First-principles data

Q: What does rev-vdW-DF2 give for CH₃NH adsorbed on the Si-terminated NiSi₂(111) surface?
A: The adsorbate net charge from Bader charge analysis is -0.71 e, the work function change upon adsorption at one adsorbate per 1.15 nm² is -0.37 eV and the top harmonic vibrational frequency of the adsorbed species is 3452 cm^-1.

Q: What does ωB97M-V/SMD//B3LYP-D4 with no outer waters give for the aqueous conversion of [WF6(H2O)] (capped trigonal prismatic, singlet) to [WF6(H2O)2] (dodecahedral, singlet) (balanced by liquid water) (remark: not checked against measurements)?
A: The standard free energy change ΔG° at 25 °C is 13.1 kJ/mol.

Q: What does HSE give for the Ta_Mo-V_Te defect pair in a free-standing 2H-MoTe₂ monolayer (remark: such sites, shapes and spins missed their lab check)?
A: The total spin magnetization for charge state -1 is 0.0 Bohr magnetons, the d(Ta–Te) to the nearest neighbour at q = -1 is 2.73 Å, the Bader charge of Ta for the defect in charge state -1 is 1.21 e, the d(Ta–Te) to the nearest neighbour at q = -2 is 2.73 Å and the Bader charge of Ta for the defect in charge state -2 is 1.19 e.

Q: What does r2SCAN+rVV10 give for an N atom (bonded to 2 C and Hf; one of 2 alike) of intact adsorbed Hf(NMe2)4 on half-monolayer (2×1) phase of O in triply coordinated sites on Mo(110) (0.89 nm⁻² coverage) (remark: partly dissociated, with a bond stretched by over 18%; at best metastable, as a reacted form is lower)?
A: The length of the N–C bond is 1.45 Å, the length of the N–Hf bond is 2.05 Å and the vertical offset Δz from the highest non-H atom of the pre-adsorption surface is 3.1 Å.

Q: What does PBE0-D3(BJ) give for the gas-phase reaction AlMe2Cl(CO) → AlMe2Cl + CO?
A: The Al-C bond length to the leaving ligand in the reactant is 2.231 Å, the total Mayer-Wiberg bond order to the leaving ligand is 0.45, the reciprocal of the compliance constant of the bond that breaks is 42 N/m, the Bader charge of the leaving ligand in the reactant is -0.04 e and the non-ZPE-corrected dissociation energy to fragments in their unrelaxed geometries is 50 kJ/mol.

Q: What does r2SCAN+rVV10 give for a free-standing (001) film of 2 cation layers cut from antipolar orthorhombic (Pbca) ZrO2 (indexed on a 10.1 × 5.3 × 5.1 Å cell, bare) (remark: not checked against measurements; the film left that phase as it relaxed, and what it became depends on the search)?
A: The ECN of cation layer 1 from each surface, averaged over the two sides is 4.7.

Q: What does rev-vdW-DF2 give for Cl-covered Mo₃Si(110) surface with Si termination (atomic Cl adlayer) (in-plane cell area 1.35 nm²)?
A: The work function at an adsorbate density of 0.7 nm⁻² is 4.84 eV, the q_Bader per adsorbate (average, 0.7 nm⁻²) is -0.67 e, the work function at an adsorbate density of 3.0 nm⁻² is 5.03 eV, the q_Bader per adsorbate (average, 3.0 nm⁻²) is -0.66 e, the work function at an adsorbate density of 4.4 nm⁻² is 5.11 eV and the q_Bader per adsorbate (average, 4.4 nm⁻²) is -0.65 e.

Q: What does PBEsol on HSE06 geometries give for an O-site vacancy (VO) in alpha-quartz O₂Si in P3₂21, no. 154 (charge +1, spin 1/2, about C1 symmetry, nucleus: Si with 3 O at 1.62 Å, with the most spin) (remark: this charge is never the stable one)?
A: The Voronoi spin population of the atom is 0.701 electrons.

Task: estimate the PBEsol on r2SCAN+rVV10 geometries result for Al impurity replacing Hf at the 180° DW on (010) in the polar o-phase (Pca2_1) of HfO₂ (sign-flipped tetragonal distortion, zero polar-layer shift, Pbca-like at the wall, q = -1, defect at x = 0, y = 0, z = 0 of the nonpolar parent cell, areal density 1/(53 Å²) on the wall) (remark: not checked against measurements; uncorrected for its images' field, which can attract the wall).
Answer: defect–wall interaction energy, with attraction counted as positive 0.010 eV and unsigned energy difference of the defect between the two domains 0.001 eV

Q: What does HSE06 on r2SCAN geometries give for an O atom (bonded to 3 Ga; 3.08 Å from the defect) at an O vacancy (charge 0; the missing O was bonded to 1 In, 1 Ga and 1 Zn; nearest metals Zn at 1.7 Å, In at 2.0 Å, Ga at 2.6 Å, Zn at 3.2 Å and Ga at 3.6 Å) in amorphous multicomponent oxide with In, Ga and Zn cations in a mole ratio of 1:3:2 (remark: such values missed their lab check; a learned potential made the glass)?
A: The electric quadrupole coupling constant C_Q of the O-17 nucleus is 5.73 MHz.

Task: estimate the HSE06 on r2SCAN geometries result for an O atom (of a hydroxyl; neighbours Zn at 1.94 Å (which has 4 O), Zn at 2.13 Å (3 O), In at 2.17 Å (6 O); H at 0.972 Å; 0.97 Å from the defect) at interstitial H (charge -1; as a hydroxyl; nearest metals Zn at 2.4 Å, In at 2.5 Å, Zn at 2.5 Å, Zn at 2.9 Å and Ga at 3.1 Å) in InGaZnO₄ (amorphous, low density, 4.75 g/cm³) (remark: such values missed their lab check; a learned potential made the glass; metals trap two of the electrons, and in HSE06 such forms are almost never as stable as charge +1).
Answer: electric quadrupole coupling constant C_Q of the O-17 nucleus -6.07 MHz and asymmetry parameter η of the electric field gradient tensor 0.49

Task: estimate the ωB97M-V/SMD//B3LYP-D4 result for Ga–Sb bond cleavage in GaCl₂(H₂O)-SbH₂ (a cluster model of GaSb) by HBr in aqueous solution (pathway with the new ligand coordinating to the metal first, 3 additional explicit waters, preformed etchant complex at 1 mol/L) (remark: this method missed its lab check; includes the metal's uptake of water; the metal may hold too few waters).
Answer: ΔG‡ of the first step (concerted Ga–Br formation and Ga–O cleavage) measured from the separated reactants at 25 °C 34.1 kJ/mol, G_rel of the 1st intermediate (intact bond, new metal-bound group other than H2O, T = 25 °C, referenced to separated reactants) -6.1 kJ/mol, free energy of the hydrogen-transfer transition state TS2 with respect to the isolated reactants at 25 °C 66.7 kJ/mol, Gibbs free energy of the second intermediate (bond intact, new non-water ligand on the metal) relative to the separated reactants at 25 °C 36.6 kJ/mol, ΔG‡ for Ga-Sb bond cleavage via TS3 measured from the separated reactants at 25 °C 49.3 kJ/mol and relative Gibbs energy of the post-reaction complex (25 °C, separated reactants as zero) -10.3 kJ/mol

Task: estimate the r2SCAN+rVV10 result for NH₃ adsorbate on a clean CoSi₂(111) substrate ending in a Si/Co/Si trilayer (molecularly adsorbed at 0.91 per nm²).
Answer: length of the shortest adsorbate-to-surface N-Si bond 1.95 Å and largest Δr(N–H) upon adsorption 0.007 Å

Task: estimate the r2SCAN+rVV10 result for a bilayer of MoSSe (S-Mo-Se from the bottom) in AbA BaB stacking (anion positions in capital letters, lowest atomic plane first) (remark: not checked against measurements).
Answer: valence band edge Ev at the zone centre relative to the vacuum above the top surface -4.706 eV, wavefunction weight on layer 1 from the bottom at the valence band edge Ev 82 %, wavefunction weight on layer 2 from the bottom at the valence band edge Ev 18 %, CBM energy at the K point referenced to the top-surface vacuum level -3.832 eV, layer-projected weight of the conduction band minimum (CBM) on layer 1 from the bottom 0.00 % and layer-projected weight of the conduction band minimum (CBM) on layer 2 from the bottom 100 %

Q: What does HSE06 on r2SCAN geometries give for a Ga atom (bonded to 4 O; 3.52 Å from the defect) at interstitial H (charge +1; as a hydroxyl; nearest metals Zn at 2.3 Å, In at 2.6 Å, In at 2.8 Å, Ga at 2.8 Å and Zn at 3.3 Å) in amorphous multicomponent oxide with In, Ga and Zn cations in a mole ratio of 1:1:2 (remark: such values missed their lab check; a learned potential made the glass)?
A: The nuclear quadrupole coupling constant C_Q of ⁷¹Ga is 17.4 MHz.

Task: estimate the r2SCAN+rVV10 result for the reaction Si2H6(g) → Si2H5* + H* (dissociative adsorption) at the two atoms of one dimer (bare Si and bare Si) on clean Si(001)-2×1 with a single C atom at the nearest non-bonded equivalent surface site (A = 2.36 nm² per surface cell) (remark: this method missed its lab check on barriers).
Answer: transition-state energy relative to the adsorbed state 0.14 eV, ΔETS with reactants at infinite separation as reference -0.47 eV, reverse barrier height Eb,rev 2.03 eV and overall reaction barrier, maximum energy rise from any state to a subsequent state 0.14 eV